crystal & functional & remark & reaction energy (each species adsorbed separately) [eV] \\
\hline
dissociation of adsorbed CH$_{2}$C(CH$_{2}$)O into adsorbed CH$_{2}$C(CH)O and H on Ru(10$\bar{1}$5) & optB88-vdW//rev-vdW-DF2 & not checked against measurements & 0.02 \\